DFT results

[optPBE-vdW] Y3PtNi2 (P4/mmm): V/N = 20.2 A^3/atom
[DFT-r2SCAN] AlGa3InSb5 (#160), -1% (0001) biaxial strain: V/N = 29.8 A^3/atom